Task: estimate the HSE result for Li$_{3}$BiF$_{6}$ (Fm-3m).
Answer: calculated minimum vertical gap between the valence and conduction bands 5.73 eV, mass density 5.70 g/cc and formation energy with respect to competing phases 247 meV/atom